Simulation summary

Y$_{3}$AlC$_{3}$ (yttrium aluminum carbide) (space group Pmma, no. 51) (geometry optimized at the r²SCAN level, axis convention b < a < c) was studied in r²SCAN with spin–orbit coupling + Boltzmann transport with a constant mean free path (remark: the same calculation in r2SCAN missed its lab check; without dispersion, so weakly bound layers or chains may lie too far apart; the mean Hall coefficient's sign depends on the scattering that is assumed; so anisotropic that a polycrystal's value can lie far from the mean), where its initial slope dρ_H/dB of the ordinary Hall resistivity for B ∥ a at 295 K (negative if electron-like) equals 4.83 ×10⁻¹⁰ m³/C, its ordinary Hall coefficient for B ∥ b and ω$_{cτ}$ ≪ 1 at 295 K (R$_{H}$ < 0 for electrons) equals -0.396 ×10⁻¹⁰ m³/C, its R$_{H}$ (ordinary, B → 0, B ∥ c, T = 295 K, negative if electron-like) equals 0.365 ×10⁻¹⁰ m³/C and its orientation-averaged normal Hall coefficient at 295 K (low field, negative for n-type conduction) equals 1.60 ×10⁻¹⁰ m³/C. Within HSE06, F on N's site in wurtzite GaN (space group P63mc) (remark: the host's gap may be too narrow) is found to have a (+2/0) charge transition level above the VBM of 2.72 eV and a (+2/0) charge transition level below the CBM of 0.49 eV.